At the r2SCAN meta-GGA level, the (112) facet of Re6Hf2Y (Cmcm) shows a specific surface energy of 2.9 J/m^2.
According to r2SCAN meta-GGA, the (001) facet of Al15ZrHfPa3Lu20C32 (Cm) has a molecular CH4 adsorption energy (DFT, r2SCAN) of -0.39 eV.
At the SCAN level, AgLuBa2O3Te (P4/nmm) shows a D_calc of 7.31 g/cm3.
At the HSE06 hybrid DFT level, CeTh7O16 (Fmmm) shows a calculated bandgap of 3.6 eV.
According to HSE06 hybrid DFT, W2ZrO8 (P21/m) has a calculated bandgap of 2.9 eV. Experimentally, W2ZrO8 (P213) has a band gap of 4.0 eV (powder).
At the r2SCAN meta-GGA level, Al19Ir8Li9 (P-31m) shows a shear elastic modulus of 70 GPa and a Young's modulus of 179 GPa.
At the r2SCAN+rVV10 level, Au2MgSiTe4 (I-42m) shows a D_calc of 6.59 g/cm3, a decomposition energy ΔE_d (compound minus competing phases) of 100 meV/atom and a cohesive energy per atom of 3.23 eV per atom.
At the r2SCAN meta-GGA level, VCr2BO6 (Pnma) shows a site magnetic moment (max.) of 2.38 Bohr magnetons, a magnetization of 0.00 T and an energy advantage of parallel spin alignment over the best alternative arrangement of -3 meV per magnetic atom.
At the r2SCAN meta-GGA level, Ba3Si2O7 (C2/c) shows a cell volume per atom of 17 Å³/atom.
According to r2SCAN meta-GGA, the (101) facet of AlMgGdSiN4 (I-4) (remark: may be polar) has a specific surface energy of 2.1 J/m^2.
According to r2SCAN+U+rVV10, W8MnCa6NaO32 (P1) (element: O) has a surface oxygen vacancy formation energy of 3.52 eV.
According to HSE06 hybrid DFT, Sr2Ca3V3O13 (P1) has a calculated minimum direct band gap of 3.90 eV and a calculated band gap with SOC of 3.90 eV.